DFT results

We ran HSE06 + SOC on InCo2Nb2Sb [I-42d, No. 122] and found that its intrinsic Seebeck coefficient along the a axis at 600 K is 364 μV/K, its intrinsic Seebeck coefficient along the a axis at 900 K is 214 μV/K, its undoped thermopower at 600 K with ∇T along c is -413 μV/K and its undoped thermopower at 900 K with ∇T along c is -383 μV/K.
When LaPN2 [C2/c, No. 15] is calculated with DFT (r2SCAN), the N a-axis RMS displacement at 298 K is 0.093 Å, the r.m.s. amplitude of vibration of nitrogen parallel to the b axis at 298 K is 0.109 Å and the 298 K rms displacement ⟨u_c²⟩^(1/2) of nitrogen atoms is 0.087 Å.
We ran DFT (r2SCAN) on NiVSi [Pnma, No. 62] and found that its average phonon wavenumber is 272 1/cm, its first-moment Debye temperature is 522 K, its largest phonon band gap is 95 1/cm, its ZPVE is 50.6 meV atom⁻¹ and its cv at 298 K is 0.466 J/g·K.
When positive charge carriers (holes) in GeSiSe3 [C2/m, No. 12] is calculated with HSE06 + SOC, the S (300 K, doping 1e+18 cm⁻³) is 563 μV/K, the S (300 K, doping 1e+19 cm⁻³) is 365 μV/K, the S (300 K, doping 1e+20 cm⁻³) is 175 μV/K and the S (300 K, doping 1e+21 cm⁻³) is 21 μV/K.
When octalithium silicate [P6_3cm, No. 185] (at 300 kelvin) is calculated with DFT (r2SCAN), the cubic anharmonic force as a percentage of the harmonic force at classical thermal displacements is 19, the percent 4-phonon contribution to τ⁻¹ of heat-carrying phonons is 4 and the percentage contribution of tunneling to thermal conductivity is 9.
We ran DFT (r2SCAN) on CdMg3O4 [Pmn2_1, No. 31] (at 300 kelvin) and found that its a-axis lattice thermal conductivity is 20 W/m·K, its lattice thermal conductivity along the b axis is 19 W/m·K and its lattice thermal conductivity along the c axis is 25 W/m·K.
We ran HSE06 + SOC on HgGeSe [Pmn21] and found that its undoped Seebeck coefficient α at 300 K (scattering rate ∝ DOS) is -646 μV/K, its undoped Seebeck coefficient α at 600 K (scattering rate ∝ DOS) is -369 μV/K and its undoped Seebeck coefficient α at 900 K (scattering rate ∝ DOS) is -270 μV/K.
We ran DFT (r2SCAN) on Pd2As [P-62m, No. 189] and found that its closest Pd–As contact distance is 2.48 Å.
When positive charge carriers (holes) in RhBiSe [P2_13, No. 198] is calculated with r2SCAN + SOC (remark: The undoped crystal's own electrons and holes change the coefficient by 10 μV/K or more up to 10¹⁸ per cm³ at 300 K, up to 10¹⁹ at 600 K and up to 10²⁰ at 900 K, and the second set's often at heavier doping and lower temperature too. Those values hang on the gap, and on giving electrons and holes the same relaxation time. r2SCAN usually makes a gap too narrow. HSE06 gives these bands a gap of 0.54 eV), the peak thermoelectric power factor per relaxation time at 300 K is 15 ×10¹⁰ W/(m K² s), the peak thermoelectric power factor per relaxation time at 600 K is 39 ×10¹⁰ W/(m K² s) and the peak thermoelectric power factor per relaxation time at 900 K is 52 ×10¹⁰ W/(m K² s).
We ran DFT (r2SCAN) on RbCuCl3 [C2/c] and found that its Psp is 0.0 μC/cm2.
When ZnSbF7 [Imma] is calculated with DFT (r2SCAN), the rms vibrational amplitude of zinc along a single axis at T = 298 K is 0.123 Å, the rms vibrational amplitude of antimony along a single axis at T = 298 K is 0.134 Å and the rms vibrational amplitude of fluorine along a single axis at T = 298 K is 0.179 Å.
We ran DFT (r2SCAN) on PbErCuSe3 [Pnma] and found that its average Pb vibrational frequency ωav is 46 1/cm, its average Er vibrational frequency ωav is 98 1/cm, its average Cu vibrational frequency ωav is 113 1/cm and its average Se vibrational frequency ωav is 135 1/cm.
When CePdBi [F-43m] (at 600 K) is calculated with r2SCAN+rVV10, the median MFP of heat-carrying phonons is 11 nm, the median heat-carrier speed is 1.8 km/s and the median phonon lifetime (heat-carrying modes) is 5.1 ps.
We ran DFT (r2SCAN) on Cu2AlBSe4 [I-4] and found that its average static dielectric constant is 9.5, its average polar phonon energy is 43 meV and its average phonon energy is 28 meV.
When BiY3O3 [C2/m, No. 12] (at 300 kelvin) is calculated with DFT (r2SCAN), the lattice thermal conductivity along the a axis within a single 100 nm grain is 1.5 W/m·K, the phonon thermal conductivity in the b direction inside one 100 nm grain is 2.0 W/m·K and the single-grain lattice thermal conductivity κl (c axis, 100 nm grain) is 1.2 W/m·K.
We ran HSE06 + SOC on electrons as charge carriers in MgPtB2O6 [R-3, No. 148] and found that its S (900 K, doping 1e+18 cm⁻³) is -861 μV/K, its S (900 K, doping 1e+19 cm⁻³) is -663 μV/K, its S (900 K, doping 1e+20 cm⁻³) is -464 μV/K and its S (900 K, doping 1e+21 cm⁻³) is -265 μV/K.